transition-state theory on ωB97M-V//r²SCAN+rVV10 run on hydroxylated wurtzite ZnO(0001), with 5.6 bridging OH per nm², reaction O-H* + SnMe4 → O-SnMe3* + CH4 (first ligand exchange), 1.08 nm² cell (remark: r2SCAN+rVV10 missed its lab check on barriers; the polar slab has an unscreened field) finished: log₁₀ of the first-order rate constant for reaction from the adsorbed state, in s⁻¹, at 100 °C = 2.2, log₁₀ of the first-order rate constant for reaction from the adsorbed state, in s⁻¹, at 200 °C = 4.3, log₁₀ of the first-order rate constant for reaction from the adsorbed state, in s⁻¹, at 300 °C = 5.7, log₁₀ of the first-order rate constant for reaction from the adsorbed state, in s⁻¹, at 400 °C = 6.6
rev-vdW-DF2//r²SCAN+rVV10 run on clean Si(001)-2×1 with one As atom just underneath the site, reaction SiH4(g) → SiH3* + H* (dissociative adsorption) at the two atoms of one dimer (bare Si and bare Si), periodic surface cell, 2.36 nm² (remark: not checked against measurements) finished: pre-reaction adsorption energy, negative when bound = -0.35 eV, E_rxn (product vs. separated reactants) = -1.86 eV
ωB97M-V//ωB97X-D3(BJ) run on the gas-phase dissociation Cu(hfac)(vtms)⁺ → Cu(hfac)⁺ + SiMe3(vinyl), hfac: hexafluoroacetylacetonato, vtms: vinyltrimethylsilane (remark: not checked against measurements; the double hybrid and the other functionals disagree) finished: ΔE_diss(0 K) = 2.41 eV
DFT (r2SCAN) run on indium zinc oxide (amorphous, 1 In per 2 Zn), O atom (bonded to 2 In and 2 Zn; 2.90 Å from the defect) at an O vacancy holding two H (charge 0; as two H on metals; the missing O was bonded to 4 In; nearest metals In at 2.3 Å, In at 2.6 Å, In at 2.6 Å, In at 2.8 Å and Zn at 3.0 Å) (remark: not checked against measurements; a learned potential made the glass; with the core hole its sign may differ) finished: initial-state contribution to the O 1s binding energy shift from the average over O atoms in the defect-free film = 0.21 eV, O 1s BE shift (initial state only, same atom, defective minus pristine) = -0.04 eV
HSE06+rVV10 on r²SCAN+rVV10 geometries run on one K atom on free-standing monolayer h-BN with a 21.8° tilt boundary of pentagons and heptagons, with B-B bonds, where it lands from above, in a periodic sheet of 96 atoms (remark: the cell has a second, opposite boundary) finished: E_HOMO vs. vacuum level on the side with the atom = -2.38 eV, E_LUMO vs. vacuum level on the side with the atom = -1.60 eV
B2GP-PLYP-D3(BJ)//ωB97X-D3(BJ) run on gas-phase dissociative electron attachment e⁻ + PH2(NEtMe) → PH2⁻ + NEtMe (remark: not checked against measurements) finished: thermochemical threshold at 0 K = 1.62 eV
ωB97M-V/C-PCM//B3LYP-D4 with no outer waters run on binding of HF to [Sb(OH)3] in water to give [SbF(OH)2(H2O)] (remark: not checked against measurements, and ωB97M-V/SMD's mean absolute error on binding constants is 8.1 log units) finished: log K value for the reaction at 25 °C = 6.0
transition-state theory on rev-vdW-DF2//r²SCAN+rVV10 run on clean (0001) facet of Ru, reaction C2H5S* + H2 → EtSH + H* at a full inhibitor layer of ethanethiol (bound by EtSH → C2H5S* + ½ H2; 6.3 per nm²), supercell area 1.57 nm², p_gas = 10 Pa (remark: r2SCAN+rVV10 missed its lab check on layers' densities and losses; a lower path may exist) finished: Arrhenius activation energy at 250 °C, relative to the adsorbed state = 0.82 eV, common logarithm of the forward reaction rate coefficient (per second, from the adsorbed state) at 250 °C = 2.0, log10 of the back-reaction rate constant in s⁻¹ at 250 °C = 10.1, log10 of the reactive sticking coefficient at 250 °C = -9.7